DFT results

[rev-vdW-DF2] the reaction HfF4* + Si* → HfF3* + SiF* on Si-terminated HfSi(210) (axes b < c < a) (remark: the saddle is only one stage's, and another may be higher; the barrier may be too low, as DFT didn't follow the whole path; DFT didn't follow the whole path): length of the breaking Hf-F bond in the transition state = 3.51 angstrom, F–Si distance in the transition state, forming bond = 1.68 angstrom, imaginary frequency of the transition state (magnitude, rigid slab) = 78 cm-1, q_ads(TS), net Bader charge = -0.81 e, E_ZPE(TS) − E_ZPE(IS) = -0.01 eV